- CuNiO2 (space group C2/m): r²SCAN+U largest atomic moment 1.64 μB, magnetisation 0.00 T
- CoNbF6 (space group P-1, triclinic): r²SCAN+U (remark: the magnetic order is undecided) largest atomic moment 2.63 μB, magnetisation 0.00 T, lead of parallel spins over the best other order -1 meV per magnetic atom
- Ce3Mn2Ta2O12 (space group P1): DFT-PBE largest atomic moment 3.96 μB, magnetisation 0.00 T, size of the spin polarisation at Fermi level 0.0 %
- RbMnZrF7 (space group Cmcm): DFT-r2SCAN (remark: the magnetic order is undecided) largest atomic moment 4.27 μB, magnetisation 0.00 T, lead of parallel spins over the best other order 0.0 meV per magnetic atom